Simulation summary

[DFT-PBEsol] rhombohedral N2 Ru1 V1 Zr1 (No. 160): net moment = 0.03 μB per atom
[DFT-HSE06] trigonal Ag1 F6 Li1 V1 (No. 149): net moment = 0.11 μB per atom
[DFT-PBEsol] orthorhombic Cu3 Ni1 Pt2 (No. 47): net moment = 0.17 μB per atom
[DFT-r2SCAN] cubic Mn2 Os1 Si1 (No. 216), in the Mn2FeSi lattice (remark: doubtful): net moment = 0.50 μB per atom
[LAK] hexagonal Si1 Ta1 V1 (No. 189): net moment = 0.42 μB per atom
[DFT-PBEsol] paramontroseite vanadium dioxide, -2.4% (010) biaxial strain, out-of-plane dimension fixed: net moment = 0.33 μB per atom
[HSE12s] orthorhombic Co5 Ir1 Sc6 (No. 65), uniaxially strained by +4.5% along [001], zero transverse strain: net moment = 0.17 μB per atom
[DFT-HSE06] monoclinic Mn1 Te4 Ti1 (No. 12): net moment = 0.55 μB per atom
[rev-vdW-DF2] VSn2S3Te2Se (Cm): net moment = 0.11 μB per atom
[HSE12s] orthorhombic Co7 Ni5 (No. 25): net moment = 1.58 μB per atom
[DFT-r2SCAN] rhombohedral Al1 Ni1 O3 (No. 161): net moment = 0.20 μB per atom
[DFT (LDA)] orthorhombic Co3 Ni2 Pd1 Pt2 (No. 47), +2.4% axial strain in the [001] direction: net moment = 1.02 μB per atom
[HLE17] tetragonal Al2 Co1 Fe1 (No. 123) (remark: doubtful): net moment = 0.23 μB per atom
[DFT-PBEsol] RuCo2Ni (Cm), +4.5% biaxial strain in the (010) plane, other dimensions held: net moment = 0.98 μB per atom
[vdW-DF2] monoclinic Cr1 P8 Ti1 (No. 5): net moment = 0.04 μB per atom
[DFT-PBEsol] MnAu2Sn (Fm-3m): net moment = 1.04 μB per atom
[mBEEF] VMo2TaSe8 (P3m1), +0.75% uniaxial strain along [11-20]: net moment = 0.15 μB per atom
[DFT-PBEsol] cubic C3 Cs1 Mn1 N3 (No. 225): net moment = 0.12 μB per atom
[DFT-HSE06] manganese aluminum boride MAB phase, (100) biaxial strain, ε = +1.2%: net moment = 0.20 μB per atom
[rSCAN] tetragonal Cr1 Ir2 (No. 139), in the CrPt2 lattice: net moment = 0.00 μB per atom
[vdW-DF-C09] Mg6MnO8 (Fm-3m), +0.5% uniaxial strain along [001]: net moment = 0.20 μB per atom
[r²SCAN+rVV10] Hf2VS6 (R-3): net moment = 0.11 μB per atom
[DFT-PBEsol] Er3Co2Zn (P4/mmm): net moment = 1.47 μB per atom
[DFT-r2SCAN] tetragonal Al5 Fe4 Ga1 (No. 123), FM: net moment = 0.31 μB per atom